Simulation summary

When Al$_{3}$BN$_{4}$ in P$\bar{4}$3m, #215 is calculated with PW91 (remark: doubtful: it includes the strain energy of another functional's geometry), the alloy formation enthalpy from the F$\bar{4}$3m parent compounds BN and AlN is 219.0 meV/atom.